Relaxed structures from a DFT study of these cases:
- tetrakis(dimethylamido)hafnium adsorbed on a full inhibitor layer of aniline (bound by aniline → C6H6N* + ½ H2; 4.0 per nm²) on Ru(0001), with a quarter layer of O in hcp hollows (2×2)
- the reaction Hf(NMe2)4 → C8H23HfN4* + H* (by C-H scission, on the surface's metal atoms; Hf(NMe2)4 = tetrakis(dimethylamido)hafnium) at a full inhibitor layer of aniline (bound by aniline → C6H6N* + ½ H2; 4.0 per nm²) on Ru(0001), with a quarter layer of O in hcp hollows (2×2)
- the reaction [C6H5N]H* + Hf(NMe2)4 → [C6H5N]Hf(NMe2)3* + HNMe2 (Hf(NMe2)4 = tetrakis(dimethylamido)hafnium) at a full inhibitor layer of aniline (bound by aniline → C6H6N* + ½ H2; 4.0 per nm²) on Ru(0001), with a quarter layer of O in hcp hollows (2×2)
- tetrakis(dimethylamido)hafnium adsorbed on a full inhibitor layer of aniline (bound by aniline → C6H6N* + ½ H2; 4.0 per nm²), less one molecule per cell, on Ru(0001), with a quarter layer of O in hcp hollows (2×2)
- the reaction Hf(NMe2)4 → C8H23HfN4* + H* (by C-H scission, on the surface's metal atoms; Hf(NMe2)4 = tetrakis(dimethylamido)hafnium) at a full inhibitor layer of aniline (bound by aniline → C6H6N* + ½ H2; 4.0 per nm²), less one molecule per cell, on Ru(0001), with a quarter layer of O in hcp hollows (2×2)
- the reaction [C6H5N]* + Hf(NMe2)4 → NMe2* + [C6H5N]Hf(NMe2)3 (Hf(NMe2)4 = tetrakis(dimethylamido)hafnium) at a full inhibitor layer of aniline (bound by aniline → C6H6N* + ½ H2; 4.0 per nm²), less one molecule per cell, on Ru(0001), with a quarter layer of O in hcp hollows (2×2)

They can include metastable forms and reference structures, such as a clean host or a free molecule. Learned potentials proposed many of the starting structures, and made any amorphous part.

A slab (C44H60HfN10O7Ru112), relaxed in r2SCAN+rVV10 with the first 56 atoms held:
234
Lattice="14.2712 0 0 -7.1356 12.3592 0 0 0 30" pbc="T T F"
Ru 4.077 0.589 6
Ru 11.213 0.589 6
Ru -0.51 1.471 6
Ru 6.626 1.471 6
Ru 2.039 2.354 6
Ru 9.174 2.354 6
Ru 4.587 3.237 6
Ru 11.723 3.237 6
Ru 0 4.12 6
Ru 7.136 4.12 6
Ru 2.548 5.003 6
Ru 9.684 5.003 6
Ru -2.039 5.885 6
Ru 5.097 5.885 6
Ru 0.51 6.768 6
Ru 7.645 6.768 6
Ru -4.078 7.651 6
Ru 3.058 7.651 6
Ru -1.529 8.534 6
Ru 5.607 8.534 6
Ru 1.019 9.417 6
Ru 8.155 9.417 6
Ru -3.568 10.299 6
Ru 3.568 10.299 6
Ru -1.019 11.182 6
Ru 6.116 11.182 6
Ru -5.606 12.065 6
Ru 1.529 12.065 6
Ru 5.606 0.294 8.126
Ru 12.742 0.294 8.126
Ru 1.019 1.177 8.126
Ru 8.155 1.177 8.126
Ru 3.568 2.06 8.126
Ru 10.703 2.06 8.126
Ru -1.019 2.943 8.126
Ru 6.116 2.943 8.126
Ru 1.529 3.826 8.126
Ru 8.665 3.826 8.126
Ru 4.078 4.708 8.126
Ru 11.213 4.708 8.126
Ru -0.51 5.591 8.126
Ru 6.626 5.591 8.126
Ru 2.039 6.474 8.126
Ru 9.174 6.474 8.126
Ru -2.549 7.357 8.126
Ru 4.587 7.357 8.126
Ru 0 8.239 8.126
Ru 7.136 8.239 8.126
Ru -4.587 9.122 8.126
Ru 2.548 9.122 8.126
Ru -2.039 10.005 8.126
Ru 5.097 10.005 8.126
Ru 0.51 10.888 8.126
Ru 7.645 10.888 8.126
Ru -4.077 11.771 8.126
Ru 3.058 11.771 8.126
Ru 4.089 0.587 10.224
Ru -0.512 1.511 10.241
Ru 9.179 2.35 10.241
Ru 0.013 4.121 10.235
Ru -2.044 5.902 10.247
Ru 5.102 5.884 10.218
Ru 0.506 6.786 10.246
Ru -4.079 7.642 10.225
Ru 1.025 9.398 10.239
Ru -3.588 10.276 10.24
Ru 3.578 10.269 10.242
Ru 6.127 11.177 10.228
Ru -5.61 12.042 10.249
Ru 11.193 0.608 10.256
Ru 6.63 1.464 10.285
Ru 2.061 2.382 10.277
Ru 4.585 3.224 10.259
Ru 11.726 3.195 10.272
Ru 7.138 4.132 10.27
Ru 2.54 4.982 10.263
Ru 9.658 5.001 10.261
Ru 7.646 6.742 10.257
Ru 3.07 7.665 10.266
Ru -1.524 8.497 10.267
Ru 5.584 8.552 10.273
Ru 8.171 9.443 10.267
Ru -0.996 11.201 10.254
Ru 1.52 12.074 10.273
Ru 12.75 0.306 12.245
Ru 1.016 1.16 12.292
Ru 4.084 4.715 12.285
Ru 11.204 4.715 12.289
Ru -0.508 5.587 12.25
Ru 9.104 6.414 12.321
Ru 2.059 6.49 12.333
Ru 4.579 7.386 12.332
Ru 7.127 8.232 12.301
Ru -2.024 10.017 12.287
Ru 0.488 10.951 12.346
Ru 3.072 11.728 12.334
Ru -4.064 11.771 12.251
Ru 5.692 0.278 12.353
Ru 8.137 1.121 12.369
Ru 10.808 2.028 12.442
Ru 3.557 2.137 12.403
Ru -1.087 2.889 12.398
Ru 6.135 2.94 12.378
Ru 8.616 3.909 12.353
Ru 6.709 5.586 12.353
Ru -2.465 7.327 12.396
Ru -0.084 8.142 12.377
Ru 2.622 9.113 12.401
Ru -4.62 9.207 12.372
Ru 5.044 9.975 12.426
Ru 7.766 10.876 12.417
Ru 1.649 3.8 12.453
O 4.097 0.541 13.532
O 9.15 2.37 13.511
O 0.002 4.188 13.547
O -4.126 7.6 13.495
O 0.958 9.379 13.505
O 6.154 11.268 13.532
H -0.005 12.347 13.523
O 5.11 5.889 13.564
N 3.552 10.308 13.764
H -2.842 9.797 13.948
H 0.322 1.753 14.034
N 12.07 2.382 14.142
N 2.692 2.997 14.143
H 10.385 4.491 14.063
N -1.272 7.588 14.127
H 6.547 8.702 14.072
N -5.427 10.172 14.113
H 8.207 4.382 14.515
H 12.392 1.532 14.599
H 3.33 3.631 14.623
H 0.81 6.471 14.602
H -1.128 6.698 14.604
N 1.793 6.719 14.591
H -4.83 10.87 14.553
C 6.012 2.843 14.689
H 5.384 3.749 14.699
H 1.838 7.737 14.665
C -2.014 9.819 14.723
C 1.044 1.329 14.775
H 5.441 1.929 14.84
C 11.205 4.548 14.821
C 7.339 8.406 14.818
C 2.212 2.048 15.05
C 11.982 3.415 15.08
C -1.409 8.603 15.074
C 8.413 9.264 15.079
C 3.559 10.169 15.159
H 5.692 10.252 15.309
H -2.536 11.804 15.334
H 1.414 10.134 15.408
H 6.784 12.197 15.427
H 9.746 1.111 15.487
C 7.731 4.232 15.513
H 10.506 6.455 15.509
H 6.108 6.824 15.519
N 7.079 2.952 15.589
H 7.029 5.06 15.629
C -2.062 10.875 15.63
C 0.565 0.364 15.662
C -3.131 5.604 15.731
C 2.42 6.123 15.727
C 6.964 7.445 15.746
H 4.057 7.506 15.744
H 0.887 4.637 15.941
C 2.37 10.056 15.905
C 4.775 10.133 15.86
C 2.917 1.745 16.222
H 8.54 4.352 16.249
C 3.594 6.661 16.24
C -1.555 3.369 16.275
C -5.17 9.135 16.293
C 10.235 0.934 16.448
H 11.257 1.327 16.396
H 3.834 2.281 16.436
C 1.794 5.057 16.367
C -0.895 8.457 16.369
H -0.924 2.511 16.479
H -4.325 9.783 16.496
H 3.176 12.22 16.62
H -0.418 7.524 16.653
C 1.263 0.083 16.824
C -2.403 5.543 16.911
C 7.663 7.304 16.936
C -1.548 10.723 16.908
C 2.442 0.776 17.092
C -1.62 4.42 17.177
C 8.724 8.164 17.209
C 4.813 9.956 17.235
C -0.995 9.499 17.28
C 2.424 9.861 17.278
C 4.131 6.139 17.409
N 9.515 1.572 17.531
Hf 7.697 2.405 17.536
C 2.33 4.551 17.544
H -6.24 11.692 17.514
H -2.466 6.353 17.627
H 7.386 6.527 17.639
H -1.579 11.556 17.598
H 5.777 9.918 17.733
H 5.032 6.579 17.821
H 1.494 9.764 17.824
H 2.997 0.556 17.994
H 1.829 3.732 18.046
C 3.636 9.806 17.958
H -1.05 4.364 18.098
C 3.498 5.09 18.07
H 9.274 8.074 18.14
H 9.915 4.279 18.21
H -0.623 9.357 18.289
H 4.801 2.291 18.558
N 6.57 1.144 18.682
H 11.215 1.957 18.722
C 10.239 1.453 18.784
N 7.913 4.01 18.804
H 9.124 5.754 18.771
C 9.197 4.668 18.934
H 10.427 0.399 19.032
H 3.902 4.712 19.002
H 3.66 9.65 19.03
H 0.936 12.081 19.06
H 4.584 0.647 19.178
C 5.262 1.512 19.176
C 7.133 0.075 19.487
H -0.69 11.576 19.545
H 9.68 1.904 19.609
H 6.01 4.013 19.694
H 6.824 5.581 19.711
C 6.984 4.493 19.796
H 9.626 4.521 19.939
H 5.298 1.883 20.213
H 7.319 0.399 20.522
H 7.341 4.306 20.822

A slab (C44H60HfN10O7Ru112), relaxed in r2SCAN+rVV10 with the first 56 atoms held:
234
Lattice="14.2712 0 0 -7.1356 12.3592 0 0 0 30" pbc="T T F"
Ru 4.077 0.589 6
Ru 11.213 0.589 6
Ru -0.51 1.471 6
Ru 6.626 1.471 6
Ru 2.039 2.354 6
Ru 9.174 2.354 6
Ru 4.587 3.237 6
Ru 11.723 3.237 6
Ru 0 4.12 6
Ru 7.136 4.12 6
Ru 2.548 5.003 6
Ru 9.684 5.003 6
Ru -2.039 5.885 6
Ru 5.097 5.885 6
Ru 0.51 6.768 6
Ru 7.645 6.768 6
Ru -4.078 7.651 6
Ru 3.058 7.651 6
Ru -1.529 8.534 6
Ru 5.607 8.534 6
Ru 1.019 9.417 6
Ru 8.155 9.417 6
Ru -3.568 10.299 6
Ru 3.568 10.299 6
Ru -1.019 11.182 6
Ru 6.116 11.182 6
Ru -5.606 12.065 6
Ru 1.529 12.065 6
Ru 5.606 0.294 8.126
Ru 12.742 0.294 8.126
Ru 1.019 1.177 8.126
Ru 8.155 1.177 8.126
Ru 3.568 2.06 8.126
Ru 10.703 2.06 8.126
Ru -1.019 2.943 8.126
Ru 6.116 2.943 8.126
Ru 1.529 3.826 8.126
Ru 8.665 3.826 8.126
Ru 4.078 4.708 8.126
Ru 11.213 4.708 8.126
Ru -0.51 5.591 8.126
Ru 6.626 5.591 8.126
Ru 2.039 6.474 8.126
Ru 9.174 6.474 8.126
Ru -2.549 7.357 8.126
Ru 4.587 7.357 8.126
Ru 0 8.239 8.126
Ru 7.136 8.239 8.126
Ru -4.587 9.122 8.126
Ru 2.548 9.122 8.126
Ru -2.039 10.005 8.126
Ru 5.097 10.005 8.126
Ru 0.51 10.888 8.126
Ru 7.645 10.888 8.126
Ru -4.077 11.771 8.126
Ru 3.058 11.771 8.126
Ru 4.087 0.586 10.229
Ru -0.516 1.511 10.242
Ru 9.176 2.347 10.235
Ru 0.011 4.118 10.236
Ru -2.046 5.903 10.248
Ru 5.096 5.885 10.216
Ru 0.505 6.788 10.244
Ru -4.078 7.642 10.23
Ru 1.027 9.4 10.243
Ru -3.59 10.278 10.242
Ru 3.579 10.265 10.243
Ru 6.126 11.179 10.231
Ru 11.193 0.612 10.258
Ru 6.641 1.441 10.265
Ru 2.066 2.38 10.277
Ru 4.571 3.226 10.255
Ru 11.723 3.195 10.275
Ru 7.149 4.147 10.258
Ru 2.542 4.978 10.261
Ru 9.652 4.996 10.265
Ru 7.647 6.739 10.259
Ru 3.071 7.668 10.268
Ru -1.524 8.494 10.266
Ru 5.583 8.549 10.271
Ru 8.171 9.444 10.267
Ru -0.995 11.202 10.25
Ru -5.608 12.04 10.25
Ru 1.518 12.074 10.267
Ru 12.749 0.309 12.25
Ru -0.51 5.588 12.245
Ru 1.023 1.16 12.294
Ru 6.131 2.947 12.265
Ru 4.089 4.711 12.287
Ru 11.199 4.713 12.292
Ru 9.103 6.405 12.336
Ru 2.059 6.483 12.325
Ru 4.579 7.385 12.336
Ru 7.129 8.226 12.302
Ru -2.027 10.021 12.279
Ru 3.067 11.733 12.328
Ru -4.06 11.773 12.259
Ru 5.688 0.284 12.362
Ru 8.137 1.135 12.382
Ru 3.572 2.141 12.427
Ru -1.088 2.89 12.403
Ru 1.649 3.797 12.449
Ru 8.602 3.906 12.353
Ru 6.714 5.568 12.363
Ru -2.462 7.327 12.4
Ru -0.082 8.15 12.382
Ru 2.622 9.111 12.418
Ru -4.621 9.209 12.374
Ru 5.048 9.978 12.434
Ru 0.489 10.945 12.35
Ru 7.76 10.875 12.421
Ru 10.794 2.033 12.465
O -4.125 7.601 13.494
O 0.968 9.368 13.532
O 6.154 11.274 13.544
H 0.012 12.334 13.517
O 4.103 0.536 13.564
O 9.124 2.404 13.559
O 0.008 4.191 13.552
O 5.108 5.882 13.57
N 3.554 10.339 13.759
H 0.363 1.681 14.028
H -2.842 9.792 13.978
H 10.361 4.467 14.08
N -1.262 7.598 14.133
H 6.53 8.649 14.058
N -5.454 10.159 14.125
N 12.08 2.385 14.154
N 2.689 3.026 14.165
H 12.429 1.547 14.613
H 3.298 3.696 14.63
H 0.847 6.092 14.575
N 1.73 6.595 14.591
H -1.071 6.712 14.597
H 1.53 7.597 14.635
H -4.866 10.859 14.574
H 5.383 2.137 14.673
C 1.094 1.308 14.797
C 11.184 4.541 14.833
C 7.351 8.341 14.777
C -2.054 9.796 14.784
C 2.212 2.1 15.091
C 12.006 3.434 15.076
C -1.4 8.596 15.092
C 8.394 9.231 15.071
H 5.637 4.251 15.183
C 3.544 10.286 15.154
H 5.677 10.192 15.329
C 6.101 1.84 15.442
H 6.196 6.672 15.412
H 1.4 10.414 15.363
H -2.674 11.73 15.45
H 6.899 12.119 15.442
H 7.344 4.565 15.519
H 10.45 6.431 15.526
H 6.285 0.778 15.579
H 3.942 7.72 15.586
C 0.638 0.346 15.698
C -3.16 5.598 15.739
C 7.023 7.323 15.667
C -2.138 10.825 15.717
C 2.449 6.19 15.756
H 8.963 1.018 15.911
H 10.477 1.899 15.91
C 6.43 4.118 15.924
C 4.748 10.196 15.875
C 2.341 10.314 15.887
N 6.678 2.707 16.204
C -1.489 3.422 16.244
H 1.1 4.57 16.156
C 3.562 6.903 16.187
C 2.868 1.89 16.313
C -5.202 9.099 16.292
H 10.431 0.18 16.377
H -0.826 2.583 16.432
C -0.846 8.448 16.372
C 9.918 1.14 16.452
C 1.962 5.126 16.513
H -4.388 9.777 16.524
H 3.728 2.502 16.56
H -0.328 7.529 16.626
H 6.166 4.64 16.846
C 1.297 0.148 16.902
C -2.395 5.569 16.898
C 7.723 7.176 16.856
C -1.583 10.669 16.98
C -1.559 4.479 17.14
C 2.411 0.93 17.203
C 8.734 8.082 17.172
C -0.961 9.464 17.307
C 4.755 10.116 17.259
C 2.364 10.22 17.271
C 4.15 6.583 17.403
H 7.479 6.369 17.537
H -2.457 6.386 17.607
H -6.192 11.757 17.599
C 2.561 4.807 17.725
H 4.998 7.165 17.744
H -1.65 11.469 17.707
N 9.698 1.512 17.847
H 5.708 10.035 17.774
H 1.424 10.241 17.806
Hf 7.876 2.25 18.007
H -0.953 4.452 18.04
C 3.561 10.118 17.972
H 2.927 0.79 18.146
H 9.279 7.991 18.106
C 3.651 5.541 18.18
H 11.678 2.062 18.32
H 2.165 3.987 18.314
H -0.551 9.315 18.3
H 10.037 4.224 18.464
H 11.24 0.39 18.719
C 10.868 1.422 18.688
H 5.088 2.173 18.801
H 9.202 5.723 18.859
N 8.026 3.972 19.053
C 9.303 4.666 19.139
H 4.102 5.313 19.139
H 3.561 10.037 19.053
N 6.802 0.989 19.153
H 4.751 0.508 19.279
C 5.431 1.354 19.448
H 10.623 1.733 19.707
H 6.842 5.605 19.684
H 1.139 11.963 19.691
H -0.518 11.334 19.758
H 6.1 4.014 19.901
C 7.047 4.556 19.945
C 0.108 12.218 19.943
H 9.708 4.63 20.161
H 5.302 1.675 20.492
H 7.189 0.075 21.019
H 7.393 4.543 20.989

A slab (C44H60HfN10O7Ru112), relaxed in r2SCAN+rVV10 with the first 56 atoms held:
234
Lattice="14.2712 0 0 -7.1356 12.3592 0 0 0 30" pbc="T T F"
Ru 4.077 0.589 6
Ru 11.213 0.589 6
Ru -0.51 1.471 6
Ru 6.626 1.471 6
Ru 2.039 2.354 6
Ru 9.174 2.354 6
Ru 4.587 3.237 6
Ru 11.723 3.237 6
Ru 0 4.12 6
Ru 7.136 4.12 6
Ru 2.548 5.003 6
Ru 9.684 5.003 6
Ru -2.039 5.885 6
Ru 5.097 5.885 6
Ru 0.51 6.768 6
Ru 7.645 6.768 6
Ru -4.078 7.651 6
Ru 3.058 7.651 6
Ru -1.529 8.534 6
Ru 5.607 8.534 6
Ru 1.019 9.417 6
Ru 8.155 9.417 6
Ru -3.568 10.299 6
Ru 3.568 10.299 6
Ru -1.019 11.182 6
Ru 6.116 11.182 6
Ru -5.606 12.065 6
Ru 1.529 12.065 6
Ru 5.606 0.294 8.126
Ru 12.742 0.294 8.126
Ru 1.019 1.177 8.126
Ru 8.155 1.177 8.126
Ru 3.568 2.06 8.126
Ru 10.703 2.06 8.126
Ru -1.019 2.943 8.126
Ru 6.116 2.943 8.126
Ru 1.529 3.826 8.126
Ru 8.665 3.826 8.126
Ru 4.078 4.708 8.126
Ru 11.213 4.708 8.126
Ru -0.51 5.591 8.126
Ru 6.626 5.591 8.126
Ru 2.039 6.474 8.126
Ru 9.174 6.474 8.126
Ru -2.549 7.357 8.126
Ru 4.587 7.357 8.126
Ru 0 8.239 8.126
Ru 7.136 8.239 8.126
Ru -4.587 9.122 8.126
Ru 2.548 9.122 8.126
Ru -2.039 10.005 8.126
Ru 5.097 10.005 8.126
Ru 0.51 10.888 8.126
Ru 7.645 10.888 8.126
Ru -4.077 11.771 8.126
Ru 3.058 11.771 8.126
Ru 4.077 0.576 10.216
Ru 6.651 1.423 10.239
Ru 9.192 2.33 10.247
Ru 4.565 3.218 10.241
Ru 0.012 4.12 10.236
Ru 7.162 4.139 10.247
Ru -2.04 5.9 10.249
Ru 5.102 5.881 10.205
Ru -4.075 7.637 10.23
Ru 1.031 9.418 10.242
Ru -3.587 10.275 10.239
Ru 6.114 11.19 10.227
Ru -5.617 12.034 10.244
Ru 11.185 0.6 10.268
Ru -0.525 1.496 10.26
Ru 2.054 2.385 10.271
Ru 11.731 3.19 10.278
Ru 2.538 4.983 10.262
Ru 9.657 4.997 10.259
Ru 7.651 6.734 10.257
Ru 0.51 6.791 10.252
Ru 3.074 7.667 10.267
Ru -1.517 8.493 10.27
Ru 5.582 8.547 10.26
Ru 8.167 9.443 10.264
Ru 3.573 10.306 10.275
Ru -0.999 11.196 10.256
Ru 1.546 12.084 10.273
Ru 6.125 2.955 12.232
Ru -4.08 11.756 12.25
Ru 12.727 0.297 12.286
Ru 1.026 1.149 12.298
Ru 8.637 3.859 12.339
Ru 4.092 4.709 12.262
Ru 11.196 4.717 12.288
Ru -0.496 5.589 12.257
Ru 6.725 5.562 12.345
Ru 9.105 6.397 12.329
Ru 2.065 6.485 12.334
Ru 4.57 7.433 12.326
Ru 7.136 8.209 12.294
Ru 2.66 9.112 12.341
Ru -2.03 10.017 12.276
Ru 0.515 10.908 12.313
Ru 5.685 0.289 12.367
Ru 3.546 2.144 12.382
Ru -1.081 2.887 12.401
Ru 1.646 3.801 12.44
Ru -2.441 7.324 12.398
Ru -0.068 8.154 12.395
Ru -4.628 9.204 12.364
Ru 5.031 9.956 12.356
Ru 7.751 10.861 12.417
Ru 8.091 1.125 12.463
Ru 10.806 2.048 12.507
Ru 3.054 11.757 12.678
O 4.046 0.522 13.523
O 0.013 4.173 13.533
O 5.111 5.895 13.521
O -4.118 7.602 13.47
O 1.066 9.397 13.499
O 6.104 11.209 13.524
O 9.208 2.267 13.749
N 6.727 0.893 14.031
H 10.3 4.518 13.991
H 6.461 8.54 13.987
H -2.863 9.692 14.03
H 0.486 1.527 14.109
N 2.728 3.088 14.125
H 6.357 3.066 14.118
N -1.2 7.568 14.134
N -5.503 10.098 14.119
N 12.1 2.508 14.179
H -0.931 6.674 14.544
H 3.332 3.783 14.562
N 2.165 6.843 14.616
H 2.869 7.583 14.597
H -4.927 10.796 14.582
H -0.152 11.248 14.601
N 2.845 11.834 14.613
H 12.516 1.731 14.683
C 6.216 2.094 14.676
H 8.237 4.082 14.71
C 11.135 4.676 14.729
H 1.279 7.329 14.747
C 7.303 8.252 14.709
C 1.304 1.245 14.828
H 5.167 1.959 14.941
C 11.988 3.615 15.038
C -2.258 9.597 14.957
C -0.311 12.231 15.043
C 2.344 2.15 15.079
C 8.277 9.199 15.064
H 5.153 10.583 15.139
C -1.468 8.468 15.17
H 6.265 6.486 15.274
H 10.258 6.527 15.367
C 3.034 10.713 15.45
H 7.384 11.876 15.512
H 6.808 2.307 15.574
C 10.94 5.728 15.627
C 6.973 7.234 15.6
H -1.234 12.213 15.62
H 12.464 0.138 15.7
C 1.043 0.217 15.732
C 2.431 5.992 15.731
C 4.321 10.197 15.703
H 7.639 0.049 15.756
C 8.153 4.225 15.787
H 4.488 6.541 15.808
H -3.185 11.33 15.798
H 0.434 5.218 15.856
Hf 9.613 1.324 15.974
H 7.08 4.379 16.013
H 8.651 5.164 16.033
H 0.957 10.396 15.976
C -2.563 10.462 15.995
C -1.53 3.698 16.213
C 1.977 10.107 16.165
C 3.07 2.027 16.269
C 1.408 5.264 16.327
C 3.709 5.962 16.279
H -0.779 2.944 16.415
C 8.814 9.15 16.356
H 3.86 2.738 16.476
N 8.698 3.126 16.542
C -0.963 8.249 16.458
H -0.337 7.383 16.643
H -4.708 9.87 16.642
C 12.497 0.502 16.728
C 4.561 9.289 16.725
C -2.681 5.726 16.845
C 1.763 0.112 16.915
H 13.412 1.089 16.863
C 7.53 7.181 16.868
H 5.582 8.994 16.934
N 11.336 1.282 17.056
C -1.761 4.716 17.121
C 2.22 9.152 17.139
C 2.77 1.035 17.186
C 8.433 8.165 17.253
C -2.096 10.215 17.279
H 6.795 1.476 17.448
H 5.466 11.974 17.375
C 1.65 4.589 17.517
C 3.946 5.277 17.463
H 7.262 6.383 17.549
C 3.513 8.771 17.471
C -1.286 9.106 17.5
N 8.662 0.497 17.624
H -2.869 6.514 17.563
H -5.619 11.694 17.629
H 1.381 8.728 17.677
C 8.529 3.499 17.942
H 4.941 5.293 17.895
C 7.292 0.711 18.045
H 0.853 4.02 17.98
H -0.432 12.144 17.971
H 3.33 0.979 18.114
H 7.479 3.771 18.149
C 2.909 4.613 18.105
H -1.214 4.733 18.056
H -2.365 10.875 18.095
H 9.139 4.382 18.184
H 8.868 8.154 18.246
H 3.693 8.069 18.274
H 3.141 11.666 18.29
C 11.514 1.813 18.393
H 12.464 2.358 18.47
H -0.904 8.904 18.495
H 8.798 2.69 18.614
C 2.15 11.989 18.605
H 10.719 2.5 18.667
H 1.55 11.084 18.769
H 3.086 4.087 19.036
H 7.251 1.032 19.097
H 11.553 1.006 19.137
H 9.368 0.139 19.579

A slab (C32H37N6O7Ru112), relaxed in r2SCAN+rVV10 with the first 56 atoms held:
194
Lattice="14.2712 0 0 -7.1356 12.3592 0 0 0 30" pbc="T T F"
Ru 4.077 0.589 6
Ru 11.213 0.589 6
Ru -0.51 1.471 6
Ru 6.626 1.471 6
Ru 2.039 2.354 6
Ru 9.174 2.354 6
Ru 4.587 3.237 6
Ru 11.723 3.237 6
Ru 0 4.12 6
Ru 7.136 4.12 6
Ru 2.548 5.003 6
Ru 9.684 5.003 6
Ru -2.039 5.885 6
Ru 5.097 5.885 6
Ru 0.51 6.768 6
Ru 7.645 6.768 6
Ru -4.078 7.651 6
Ru 3.058 7.651 6
Ru -1.529 8.534 6
Ru 5.607 8.534 6
Ru 1.019 9.417 6
Ru 8.155 9.417 6
Ru -3.568 10.299 6
Ru 3.568 10.299 6
Ru -1.019 11.182 6
Ru 6.116 11.182 6
Ru -5.606 12.065 6
Ru 1.529 12.065 6
Ru 5.606 0.294 8.126
Ru 12.742 0.294 8.126
Ru 1.019 1.177 8.126
Ru 8.155 1.177 8.126
Ru 3.568 2.06 8.126
Ru 10.703 2.06 8.126
Ru -1.019 2.943 8.126
Ru 6.116 2.943 8.126
Ru 1.529 3.826 8.126
Ru 8.665 3.826 8.126
Ru 4.078 4.708 8.126
Ru 11.213 4.708 8.126
Ru -0.51 5.591 8.126
Ru 6.626 5.591 8.126
Ru 2.039 6.474 8.126
Ru 9.174 6.474 8.126
Ru -2.549 7.357 8.126
Ru 4.587 7.357 8.126
Ru 0 8.239 8.126
Ru 7.136 8.239 8.126
Ru -4.587 9.122 8.126
Ru 2.548 9.122 8.126
Ru -2.039 10.005 8.126
Ru 5.097 10.005 8.126
Ru 0.51 10.888 8.126
Ru 7.645 10.888 8.126
Ru -4.077 11.771 8.126
Ru 3.058 11.771 8.126
Ru 4.087 0.575 10.239
Ru 9.183 2.347 10.224
Ru 0.01 4.12 10.243
Ru 5.097 5.878 10.21
Ru -4.074 7.644 10.234
Ru 1.023 9.412 10.234
Ru 6.123 11.187 10.221
Ru 11.208 0.611 10.251
Ru 6.641 1.421 10.263
Ru -0.523 1.5 10.252
Ru 2.058 2.384 10.28
Ru 4.563 3.219 10.254
Ru 11.728 3.197 10.275
Ru 7.156 4.144 10.258
Ru 2.54 4.977 10.266
Ru 9.656 5.004 10.262
Ru -2.037 5.908 10.254
Ru 7.648 6.736 10.264
Ru 0.504 6.791 10.252
Ru 3.074 7.664 10.265
Ru -1.519 8.497 10.272
Ru 5.585 8.541 10.266
Ru 8.167 9.446 10.277
Ru -3.592 10.281 10.25
Ru 3.581 10.269 10.254
Ru -1.002 11.208 10.262
Ru -5.615 12.034 10.26
Ru 1.514 12.083 10.255
Ru 12.735 0.278 12.268
Ru 1.016 1.156 12.303
Ru 6.123 2.954 12.25
Ru 8.62 3.915 12.336
Ru 4.085 4.708 12.28
Ru 11.212 4.716 12.293
Ru -0.502 5.588 12.265
Ru 9.111 6.409 12.338
Ru 2.054 6.481 12.329
Ru 4.566 7.426 12.34
Ru 7.132 8.212 12.3
Ru 2.665 9.118 12.337
Ru -2.026 10.024 12.293
Ru 0.528 10.907 12.301
Ru -4.073 11.77 12.272
Ru 3.062 11.763 12.257
Ru 8.113 1.133 12.422
Ru 10.795 2.023 12.446
Ru 3.547 2.145 12.405
Ru -1.099 2.87 12.41
Ru 6.719 5.564 12.355
Ru -2.44 7.335 12.407
Ru -0.06 8.166 12.397
Ru -4.627 9.211 12.384
Ru 5.016 9.947 12.355
Ru 5.741 0.266 12.471
Ru 1.641 3.799 12.46
Ru 7.733 10.863 12.454
O 9.164 2.426 13.535
O -0.019 4.167 13.545
O 5.098 5.894 13.539
O -4.109 7.601 13.494
O 1.098 9.414 13.525
O 4.062 0.547 13.55
O 6.031 11.178 13.555
H 10.399 4.514 14.033
H -2.838 9.773 13.99
N 6.951 0.837 14.136
H 0.361 1.689 14.061
N -1.218 7.603 14.142
H 6.489 8.593 14.081
N -5.498 10.116 14.146
N 12.039 2.33 14.151
H 5.862 2.72 14.209
N 2.693 3.04 14.155
H 12.359 1.475 14.599
H 3.312 3.702 14.62
H -1.01 6.712 14.594
N 2.009 6.885 14.595
H 2.603 7.713 14.568
H -4.917 10.81 14.612
H 1.056 7.232 14.663
C 1.113 1.31 14.803
C 6.508 2.042 14.826
C 11.198 4.513 14.823
C 7.321 8.267 14.771
C -2.081 9.772 14.823
H 0.646 11.341 14.767
C 2.24 2.095 15.076
C 11.896 3.332 15.113
C -1.398 8.585 15.12
C 8.357 9.161 15.076
C 0.493 12.357 15.133
H 7.357 2.623 15.201
H 6.275 6.488 15.33
H 8.604 0.44 15.372
H -3.713 6.438 15.503
H -2.779 11.67 15.524
H 6.958 12.084 15.451
C 7.057 7.182 15.61
C 0.698 0.318 15.693
H 5.844 1.767 15.656
C 2.343 6.101 15.737
H 0.487 5.008 15.753
C -3.149 5.547 15.753
C -2.237 10.766 15.783
H 4.276 7.003 15.931
H -0.1 12.304 16.05
C 2.946 1.857 16.262
C 1.423 5.199 16.268
C 9.055 8.995 16.281
C -1.772 3.203 16.371
C 3.575 6.294 16.355
C -0.865 8.425 16.405
H 3.814 2.466 16.487
H -4.415 9.681 16.528
H -1.218 2.299 16.604
H -0.33 7.512 16.653
C 7.785 7.001 16.775
C 1.408 0.091 16.863
C -2.535 5.413 16.992
C 2.53 0.873 17.143
C 8.765 7.931 17.119
C -1.717 10.589 17.059
C -1.863 4.231 17.298
C 1.734 4.524 17.44
H 7.592 6.147 17.413
C -1.032 9.414 17.363
C 3.881 5.601 17.519
H -6.047 11.679 17.552
H -2.599 6.214 17.718
H 1.021 3.817 17.846
H -1.845 11.359 17.811
H 4.838 5.77 18
H 9.332 7.811 18.035
H 3.086 0.711 18.061
C 2.956 4.725 18.074
H -1.4 4.111 18.271
H -0.62 9.267 18.355
H 3.189 4.19 18.987
